Calculated properties

r²SCAN gives CoLaBa₈ (P3̄m1) a largest atomic moment of 1.80 μB, a magnetisation of 0.03 T and a size of the spin polarisation at Fermi level of 19 %. Measurements on Fe2MgO4 (Fd-3m) find a saturation magnetisation of 0.14 T (298 K). Measurements on Fe2MgO4 (spinel, Fd-3m) find an ordered moment of 2.48 μB (for Fe, Fe3+ on octahedral B site, 14 mol% Mg on A sites, neutron diffraction). r²SCAN predicts that Fe₂MgO₄ (R3̄m) has a largest atomic moment of 3.86 μB, a magnetisation of 0.00 T and a lead of parallel spins over the best other order of -201 meV per magnetic atom. r²SCAN gives Fe3B2 (Immm) a largest atomic moment of 2.47 μB, a magnetisation of 1.80 T, a size of the spin polarisation at Fermi level of 40 % and a lead of parallel spins over the best other order of 54 meV per magnetic atom. r2SCAN+U predicts that CrLi₂KF₆ (P4mm) has a largest atomic moment of 2.33 μB, a magnetisation of 0.00 T and a lead of parallel spins over the best other order of -28 meV per magnetic atom. r²SCAN predicts that Rb4O15 (P1) (remark: the magnetic order is undecided) has a largest atomic moment of 0.26 μB, a magnetisation of 0.13 T, a size of the spin polarisation at Fermi level of 100 % and a lead of parallel spins over the best other order of 1 meV per magnetic atom. Experiment gives CoCs3Cl5 (I4/mcm) an ordered moment of 3.2 μB (tetragonal, for Co, neutron diffraction). GGA-PBE predicts that CoCs₃Cl₅ (I4/mcm) has a largest atomic moment of 2.37 μB, a magnetisation of 0.11 T and a lead of parallel spins over the best other order of 0.0 meV per magnetic atom. r2SCAN+U+rVV10 gives RuMnKBr₆ (P312) (remark: the magnetic order is undecided) a largest atomic moment of 4.53 μB, a magnetisation of 0.17 T and a lead of parallel spins over the best other order of 0.0 meV per magnetic atom. r²SCAN gives CrMnFe4As2 (P4/nmm) (remark: the magnetic order is undecided) a largest atomic moment of 3.78 μB, a magnetisation of 0.69 T, a size of the spin polarisation at Fermi level of 55 % and a lead of parallel spins over the best other order of -70 meV per magnetic atom. GGA-PBEsol predicts that CeCo9Si4 (I4/mcm) (remark: the magnetic order is undecided) has a largest atomic moment of 0.54 μB, a magnetisation of 0.18 T and a size of the spin polarisation at Fermi level of 24 %. r²SCAN predicts that Re₄EuB₄ (P4₂/n) has a largest atomic moment of 6.59 μB, a magnetisation of 0.68 T, a size of the spin polarisation at Fermi level of 22 % and a lead of parallel spins over the best other order of 3 meV per magnetic atom. r²SCAN predicts that Os₂TaGd (Fm3̄m) (remark: the magnetic order is undecided) has a largest atomic moment of 7.00 μB, a magnetisation of 1.16 T, a size of the spin polarisation at Fermi level of 3 % and a lead of parallel spins over the best other order of 3.6 meV per magnetic atom. r²SCAN predicts that K3PtO2 (C2/m) (remark: the magnetic order is undecided) has a largest atomic moment of 0.40 μB, a magnetisation of 0.09 T and a lead of parallel spins over the best other order of 0.0 meV per magnetic atom. r²SCAN gives YNi2Ga2 (I4/mmm) a largest atomic moment of 0.35 μB, a magnetisation of 0.00 T, a size of the spin polarisation at Fermi level of 0.0 % and a lead of parallel spins over the best other order of -2.6 meV per magnetic atom. r²SCAN predicts that double perovskite OsPr₂LiO₆ (remark: 4f moments left out) has a largest atomic moment of 1.34 μB, a magnetisation of 0.00 T and a lead of parallel spins over the best other order of -21 meV per magnetic atom. r²SCAN gives Al₄Ir₄Ce (P4/nmm) (remark: the magnetic order is undecided) a largest atomic moment of 0.76 μB, a magnetisation of 0.06 T, a size of the spin polarisation at Fermi level of 38 % and a lead of parallel spins over the best other order of 0.0 meV per magnetic atom. r²SCAN predicts that LiOsO₄H₂ (Fdd2) has a largest atomic moment of 1.07 μB, a magnetisation of 0.00 T and a lead of parallel spins over the best other order of -262 meV per magnetic atom. r²SCAN gives PdFeLiF₆ (P3̄1c) a largest atomic moment of 3.97 μB and a magnetisation of 0.34 T. r²SCAN gives MnNiAc₂O₆ (R3̄) a largest atomic moment of 2.65 μB, a magnetisation of 0.48 T and a lead of parallel spins over the best other order of 45 meV per magnetic atom. Experimentally, Pt3Fe (phase not stated) has an ordered moment of 3.3 μB (for Fe). Experimentally, Pt3Fe (disordered, Fm-3m) has a saturation moment per atom of 1 μB (disordered by plastic deformation, 24.9 at.% Fe). r²SCAN gives Pt₃Fe (I4/mmm) a largest atomic moment of 3.48 μB, a magnetisation of 0.85 T, a size of the spin polarisation at Fermi level of 25 % and a lead of parallel spins over the best other order of 91 meV per magnetic atom. r²SCAN predicts that ZnPt₂Co (I4/mmm) has a largest atomic moment of 2.13 μB, a magnetisation of 0.49 T, a size of the spin polarisation at Fermi level of 30 % and a lead of parallel spins over the best other order of 31 meV per magnetic atom. GGA-PBE predicts that MnK₃S₄ (Fmm2) has a largest atomic moment of 1.64 μB, a magnetisation of 0.00 T and a lead of parallel spins over the best other order of -13 meV per magnetic atom. r²SCAN predicts that MnAs₈Te (Pc) has a largest atomic moment of 4.30 μB, a magnetisation of 0.00 T and a lead of parallel spins over the best other order of -55 meV per magnetic atom. r2SCAN+D3 predicts that ScRbCl₃ (P6₃/mmc) has a largest atomic moment of 0.12 μB, a magnetisation of 0.02 T and a size of the spin polarisation at Fermi level of 54 %. r2SCAN+U predicts that VMnLi₂F₆ (R3) has a largest atomic moment of 4.23 μB, a magnetisation of 0.00 T and a lead of parallel spins over the best other order of -43.6 meV per magnetic atom. r2SCAN+U predicts that Pb2TiReO6 (C2/m) has a largest atomic moment of 1.25 μB, a magnetisation of 0.00 T and a lead of parallel spins over the best other order of -140 meV per magnetic atom. r²SCAN predicts that AlCr₃B₂ (Pmm2) has a largest atomic moment of 3.18 μB, a magnetisation of 0.00 T and a size of the spin polarisation at Fermi level of 0.0 %. r2SCAN+U gives VMnLa₂O₆ (P2₁/c) (remark: the magnetic order is undecided) a largest atomic moment of 4.10 μB, a magnetisation of 0.56 T and a lead of parallel spins over the best other order of 0.0 meV per magnetic atom. r²SCAN predicts that TlPdSb2O8 (Immm) has a largest atomic moment of 0.52 μB, a magnetisation of 0.00 T and a lead of parallel spins over the best other order of -77 meV per magnetic atom. r2SCAN+U gives Fe₃OHF₅ (P1) a largest atomic moment of 3.48 μB and a magnetisation of 0.81 T. GGA-PBE predicts that IrAuF₇ (C2/c) has a largest atomic moment of 0.83 μB, a magnetisation of 0.00 T, a size of the spin polarisation at Fermi level of 0.0 % and a lead of parallel spins over the best other order of -4 meV per magnetic atom. HSE predicts that Ba2HfMoO6 (P4/mmm) has a largest atomic moment of 1.08 μB, a magnetisation of 0.00 T and a lead of parallel spins over the best other order of -52 meV per magnetic atom. r2SCAN+rVV10 predicts that K₂Cu(SO₄)₂·2H₂O (P2₁/c) (remark: the magnetic order is undecided) has a largest atomic moment of 0.73 μB, a magnetisation of 0.05 T and a lead of parallel spins over the best other order of 0.0 meV per magnetic atom.